First-principles data

1. reaction Al(CH3CH(CH2)CH3)3* → Al(CH3CH(CH2)CH3)2* + CH3CH(CH2)CH3* on Al-terminated θ-CuAl2(001) precovered with 5.5 I per nm², 1.83 nm² of surface per periodic cell: rev-vdW-DF2 (remark: this method missed its lab check on clean surfaces' barriers; it may split as it lands; the surface itself rearranges; the layer rearranges into a higher form than its reference, and a lower one may exist; the search may have missed a lower arrangement of the layer; only an estimate, as no saddle converged) activation barrier from the adsorbed reactant 0.81 eV
2. a-HfO₂/a-InGa₃Zn₂O₈ stack, In atom (bonded to 6 O at 2.05 to 2.35 Å; 3.6 Å from the defect's centre; 2.4 Å into the amorphous InGa3Zn2O8 from the interface) at an O vacancy with added 2 H (charge +4; 1.0 Å into the amorphous HfO2 from the interface) in a stack: r2SCAN ΔSCF on HSE06 geometries (remark: atoms' shifts narrowly missed their lab check; one small model of the interface; includes a wider rearrangement of the stack; the passivant doesn't stay bonded at the defect) core-level In 3d binding-energy shift (relative to the mean line inside the amorphous InGa3Zn2O8 without the defect) 0.54 eV
3. polar orthorhombic (Pca21) HfO₂ with Gd on 6.25% of the cation sites and compensating vacancies on 1.56% of the O sites, (001) epitaxial film, biaxial strain of 0%, alloy modelled by one Hf₃₀Gd₂O₆₃ SQS, spatially uniform switching via a tetragonal structure: r2SCAN+rVV10 (remark: not checked against measurements) switching barrier 73.8 meV per formula unit, energy of the reversed state relative to the start, with the dopants left in place 23.9 meV per formula unit, spontaneous polarization (half the charge switched along c) 49.0 μC/cm²
4. amorphous In-Zn-O with In:Zn = 1:1, O atom (bonded to 2 In and 2 Zn; 3.23 Å from the defect) at an O vacancy (charge +2; the missing O was bonded to 2 In and 2 Zn; nearest metals In at 2.2 Å, Zn at 2.3 Å, Zn at 2.5 Å, In at 2.7 Å and Zn at 2.9 Å): DFT (r2SCAN) (remark: such values missed their lab check; a learned potential made the glass; includes a lasting rearrangement of the glass) quadrupole coupling C_Q of ¹⁷O -1.87 MHz, field-gradient asymmetry η 0.28
5. GaN, Fe-Si pair (Fe(Ga)–Si(Ga)), charge 0, C1 symmetry, local vibrational mode: the 3rd highest of 8, mainly a stretch of N-Si: RPBE at r2SCAN's lattice (remark: may lie within the host's longitudinal optical band) harmonic wavenumber 760 cm-1
6. non-crystalline In–Ga–Zn oxide with [In]:[Ga]:[Zn] = 1:3:6, O atom (neighbours Ga at 1.93 Å (which has 4 O), Zn at 1.97 Å (4 O), Zn at 1.99 Å (3 O), In at 2.16 Å (5 O); 2.54 Å from the defect) at an O vacancy (charge +2; the missing O was bonded to 1 Ga and 3 Zn; nearest metals Zn at 2.0 Å, Zn at 2.5 Å, Zn at 2.8 Å, Zn at 2.8 Å and Ga at 3.0 Å): DFT (r2SCAN) (remark: not checked against measurements; a learned potential made the glass; includes a lasting rearrangement of the glass; without the cell's charged background, about 0.2 eV higher per unit of positive charge; with the core hole its sign may differ) initial-state O 1s binding-energy shift (relative to its element's mean in the defect-free film) 1.20 eV, initial-state O 1s binding-energy shift (relative to the same atom without the defect) 0.52 eV
7. bare (111)-oriented aluminum surface, Cl atom (bonded to Al of the surface) of reacted Si2Cl6 (split into Cl5Si2 (on Al) and Cl (on Al)), adsorbate coverage of 0.91 per nm²: RPBE ΔSCF on r2SCAN+rVV10 geometries (remark: its lab check passed, but had no case like this; other products may be lower) core-level Cl 2p3/2 binding energy (from the Fermi level, calibrated to one measured line) 198.18 eV
8. an O vacancy near the interface of SiO2 on relaxed Si0.5Ge0.5(001), 3.1 Å into the amorphous SiO2 from interface 1, at a site bonded to 2 Si: hybrid DFT (HSE06) (remark: one site in one model; one charge is only metastable; not converged with the cell's size; this method missed its lab check; includes rebonding) mass-weighted displacement ΔQ between the charge states (+2/0) 14.2 amu^½ Å
9. Si₂₈B₆P₄O₇₅ model of BPSG with three B and two P for every 14 Si, reaction P=O + HCl → P(Cl)-OH of one molecule with one P=O bond, at one 1.45 Å bond picked as typical, with the attacked P bonded to O at 1.45, O at 1.57, O at 1.57 and O at 1.58 Å, and the double bond's O to 1 P, with the molecule beside it, before it reacts: r2SCAN+rVV10 (remark: the glass is a bond-switching model) distance from the attacked P to the double bond's O 1.47 Å, distance from the attacked P to the molecule's Cl 3.59 Å, distance from the molecule's Cl to the transferred H 1.33 Å, distance from the double bond's O to the transferred H 1.73 Å
10. isolated ZnO(110) slab of 10 cation planes built from the B1 (Fm-3m) phase, 2×2 in-plane cell, uptake of 3 HF per face per 51 Å²: r2SCAN+rVV10 (remark: not checked against measurements) mean bond length of F bound to 2 cations (at the surface) 1.97 Å, mean Bader charge of F bound to 2 cations (at the surface) -0.77 e, mean bond length of F bound to 4 cations (at the surface) 2.15 Å, mean Bader charge of F bound to 4 cations (at the surface) -0.79 e, mean bond length of O bound to 4 cations (at the surface) 1.97 Å, mean Bader charge of O bound to 4 cations (at the surface) -1.26 e
11. non-crystalline In–Ga–Zn oxide with [In]:[Ga]:[Zn] = 1:1:2, Zn atom (bonded to 5 O; 2.68 Å from the defect) at an O vacancy (charge +2; the missing O was bonded to 4 Zn; nearest metals Zn at 1.9 Å, Zn at 2.2 Å, Zn at 2.4 Å, Zn at 2.7 Å and Zn at 2.9 Å): HSE06 on r2SCAN geometries (remark: such values missed their lab check; a learned potential made the glass) quadrupole coupling C_Q of ⁶⁷Zn 14.8 MHz
12. amorphous Ga-Zn-O with Ga:Zn = 1:1, O atom (bonded to 1 Ga and 3 Zn; 3.44 Å from the defect) at interstitial H (charge -1; as a hydroxyl; nearest metals Zn at 2.5 Å, Ga at 2.6 Å, Ga at 2.6 Å, Zn at 2.7 Å and Zn at 2.9 Å): HSE06 on r2SCAN geometries (remark: such values missed their lab check; a learned potential made the glass; metals trap two of the electrons) quadrupole coupling C_Q of ¹⁷O -2.86 MHz